DFT results

SrPdF6 (No. 225) by GGA-PBEsol → compression modulus 51 GPa
Li2AgAs (No. 194) by vdW-DF3-opt1 → heat of formation -0.50 eV atom⁻¹
ZnAu3 (Pm-3m) by GGA-PBEsol → heat of formation -0.13 eV atom⁻¹
MoRh (No. 10) by HSE06 → calculated E_g 0.00 eV [measured: MoRh (phase not stated): band gap 0 eV (a metal, no gap)]
RbLiTa2O6 (No. 25) by PET-MAD-S 1.6 (machine-learned potential) → minimum optical phonon frequency ω_min at the Γ point (imaginary modes negative) 73.63 cm⁻¹
ZrCoZn (No. 63) by OFR2 → mean atomic volume 14.9 Å³ per atom
Y2TaNbO8 (No. 3) by SOGGA11 (remark: doubtful: this method may have relaxed the cell to another structure than the given one) → mean atomic volume 13.2 Å³ per atom
Nb5Cu (No. 65) by MACE-MPA-0 (machine-learned potential) (remark: without LO-TO splitting) → top zone-centre optical mode 219 cm⁻¹
Na2Ag3F4Br (Cm) by r²SCAN → theoretical density 5.397 g/cm³, average nearest-neighbor distance 2.279 angstrom, lattice parameter a 10.88 angstrom, b 5.385 angstrom, length of lattice vector c 7.332 angstrom, ∠(a, c) of the conventional cell 131.2 deg
CuInTe2 (No. 122), -1.5% biaxial strain in the (110) plane, other dimensions held by HSE06 → minimum optical phonon frequency ω_min at the Γ point (imaginary modes negative) 49.03 cm⁻¹
ZnHgIn2F10 (No. 2) by r²SCAN → CBM effective mass 0.48 m0
CrFe5Ir2N2 (No. 139) by GGA-PBEsol (remark: doubtful) → spin polarisation of the electronic states near the Fermi level -21.48 %, Voigt–Reuss–Hill shear modulus 140.1 GPa, polycrystalline Young's modulus (Hill) 351.3 GPa, highest Γ-point phonon frequency of the simulation cell 701.2 cm⁻¹, largest atomic spin magnetic moment 1.962 μ_B, polycrystalline Poisson's ratio ν (Hill average) 0.254
Mo6RuCo (No. 200) by r²SCAN+rVV10 → mean atomic volume 14.8 Å³ per atom
CuAlO2 (No. 122) by BLYP → heat of formation -2.14 eV atom⁻¹
In2Al5As4Sb3 (No. 160) by N12 → calculated E_g 0.00 eV
Sc6InBi2S3 (No. 12) by LDA → electronic DOS in a window of about ±0.4 eV centered on the Fermi energy 0.663 states/eV per atom
V2PtGa (No. 123) by PBEsol+SOC (remark: doubtful: it includes the strain energy of another functional's geometry) → heat of formation -0.42 eV atom⁻¹
Ca2OPo (No. 129) by HSE06 → minimum optical phonon frequency ω_min at the Γ point (imaginary modes negative) 47.06 cm⁻¹
Ti2AuAg3 (No. 99) by AM05 → electronic DOS in a window of about ±0.2 eV centered on the Fermi energy 0.691 states/eV per atom, spin polarisation of the electronic states near the Fermi level 16.93 %, largest atomic spin magnetic moment 0.376 μ_B
LaPbSbO6 (No. 149) by GGA-PBEsol → minimum optical phonon frequency ω_min at the Γ point (imaginary modes negative) 88.23 cm⁻¹, average high-frequency dielectric constant 4.515, average κ_L at 300 K 5.445 W/(m·K), κ_lat ⊥ c at 300 K 5.840 W/(m·K), lattice thermal conductivity in the c direction at 300 K 4.655 W/(m·K), average κ_L at 300 K (isotopically pure) 5.453 W/(m·K)
BiSb3S4TeSe (Cm) by rVV10 → reciprocal of the direction-averaged inverse hole effective mass 0.622 m0, Voigt–Reuss–Hill shear modulus 19.74 GPa, polycrystalline Young's modulus (Hill) 49.24 GPa, highest Γ-point phonon frequency of the simulation cell 241.8 cm⁻¹, ΔE_mix vs. Cm BiSb3S4Te2 and Cm BiSb3S4Se2 2.611 meV per atom, polycrystalline Poisson's ratio ν (Hill average) 0.247
AuAg2Sn (No. 119) by GGA-PBEsol → calculated E_g 0.00 eV
CsRbNa2S2 (No. 99) by r²SCAN+D3(BJ) → calculated E_g 3.07 eV
V9Ti2Re (No. 65), +3% biaxial strain in the (010) plane by PET-OMat-S (machine-learned potential) → strain-induced change in total energy 9.209 meV per atom, average in-plane stress (σ_xx + σ_yy)/2 (tensile > 0) 3.279 GPa